## rhombohedral Hf2Zr5N8 [R-3m, No. 166]
r2SCAN meta-GGA results
cohesive energy: 7.13 eV/atom
states at Fermi level: 0.204 per eV per atom

## Hf3In2N2 [R-3m]
r2SCAN meta-GGA results
cohesive energy: 5.89 eV/atom
states at Fermi level: 0.564 per eV per atom

## monoclinic Li12CuZn16Sb4S32 [P2, No. 3], non-spin-polarized
r2SCAN meta-GGA results
cohesive energy: 3.25 eV/atom
states at Fermi level: 0.152 per eV per atom

## OsSbP [Pmn21]
r2SCAN meta-GGA results
cohesive energy: 4.92 eV/atom

## GdAl23GeSi5O48 [Pm]
r2SCAN meta-GGA results
cohesive energy: 6.36 eV/atom

## monoclinic InGa2AlO6 [P21/m, No. 11]
r2SCAN meta-GGA results
cohesive energy: 5.18 eV/atom

## trigonal Zr4In2C3 [P-3m1, No. 164]
r2SCAN+rVV10 results
cohesive energy: 6.60 eV/atom
states at Fermi level: 0.454 per eV per atom